First-principles data

HSE06+D3 run on xenon difluoride [I4/mmm], at 4 GPa finished: calculated band gap = 4.10 eV
r2SCAN run on hexagonal yttrium disilicide, under uniaxial strain of -1% in the [0001] direction finished: density of states within about 0.2 eV of the Fermi level = 0.554 states/eV per atom, mean Fermi velocity = 7.380 10⁵ m/s, energy relative to the unstrained cell = 0.796 meV/atom, uniaxial stress, positive in tension = -1.234 GPa
r2SCAN run on Ba3SrFe2O9 [P-3m1] finished: formation energy = -2.30 eV per atom
AM05 run on RuPd2NiSi4 [Pm] (remark: doubtful: it includes the strain energy of another functional's geometry) finished: formation energy = -0.63 eV per atom
LDA run on Hf2Zr2S5Se3 [Pm] finished: calculated band gap = 0.36 eV
MACE-MPA-0 (machine-learned potential) run on NbCu2Al6 [Fmmm] finished: lowest optical phonon at the zone centre (negative if imaginary) = -36.49 cm⁻¹
rev-vdW-DF2 run on Mo3SSe5 [Cm], ε_biax = -1.5% in the (001) plane (remark: doubtful) finished: electron effective mass = 0.58 electron masses
MACE-MPA-0 (machine-learned potential) run on FeCo2Ir2ZnGa2 [Imma] finished: bulk modulus = 189 GPa